With r2SCAN+rVV10, we obtain for Hf0.5Zr0.5O2 in the monoclinic P21/c phase with cation-site fractions of 3.12% Al and 3.12% Ga and a compensating O-site vacancy fraction of 1.56% (fully relaxed, single Hf15Zr15AlGaO63 SQS) a lattice angle β of 99.2 deg and a volume per cation site of 34.44 Å3.
Calculations on interstitial B at the Σ3 (111)[1-10] symmetric tilt grain boundary in bcc W (one B atom per 0.17 nm² of boundary, pulled along its normal at 0 K with the lateral lattice held, 30-site bicrystal 4.5 Å across at its narrowest with boundaries 14 Å apart, strain counted from the clean bicrystal's length, tension positive) with DFT-PBEsol yield a normal stress under 0% tensile strain of -6.9 GPa, a normal stress under 3% tensile strain of 8.0 GPa, a normal stress under 6% tensile strain of 19.6 GPa, a normal stress under 9% tensile strain of 28.3 GPa, a normal stress under 12% tensile strain of 34.4 GPa and a normal stress under 15% tensile strain of 39.1 GPa.